First-principles data

Task: estimate the PBEsol result for the band of the O-H stretch of hydrogen-bonded OH bonded to Si (2 modes per cell) at the reacting site before the step Hf-O-H* + InMe3 → Hf-O-InMe2* + CH4 (earlier: HfCl4 binds at O-H and loses Cl as HCl, then H2O replaces the grafted group's Cl with OH, releasing HCl (three times)) on (101) surface of α-cristobalite SiO2 with 4.9 Q³ silanols/nm² (simulation cell of 1.6 nm²).
Answer: mean internuclear distance r of the bonds taking part in the stretch 1.004 Å